Simulation summary

* BaAg2Te2 (C2/m): r²SCAN density ρ 6.44 g/cm³, decomposition energy (negative if stable) 24 meV per atom, cohesive energy 3.37 eV/atom
* NaRaNiGe (Cmcm): r²SCAN density ρ 4.72 g/cm³, decomposition energy (negative if stable) 50 meV per atom, cohesive energy 3.06 eV/atom, density of states at the Fermi energy 0.43 per eV per atom
* Ir3PtBe4 (Im-3m): r²SCAN density ρ 15.38 g/cm³, decomposition energy (negative if stable) 5 meV per atom, cohesive energy 5.94 eV/atom, density of states at the Fermi energy 0.50 per eV per atom
* SbSI (C2/m): r²SCAN+rVV10 density ρ 5.11 g/cm³, decomposition energy (negative if stable) 12 meV per atom, cohesive energy 2.81 eV/atom; vs observed: SbSI (phase not stated): density 5250 kg/m³ (273 K)
* TlIn2Cl3 (Cmcm): r²SCAN+rVV10 density ρ 5.23 g/cm³, cohesive energy 3.00 eV/atom
* RbAuP (Cmce): r²SCAN+rVV10 density ρ 6.28 g/cm³, decomposition energy (negative if stable) -29 meV per atom, cohesive energy 3.27 eV/atom
* Hg3TaClF5 (Cm): r²SCAN+rVV10 density ρ 8.18 g/cm³, decomposition energy (negative if stable) 43 meV per atom, cohesive energy 3.83 eV/atom, density of states at the Fermi energy 0.07 per eV per atom
* full-Heusler Ni2TiSn: r²SCAN density ρ 8.45 g/cm³, decomposition energy (negative if stable) 55 meV per atom, cohesive energy 4.74 eV/atom, density of states at the Fermi energy 0.58 per eV per atom; vs observed: density 8.35 g/cm³ (AlCu2Mn type, powder, X-ray density)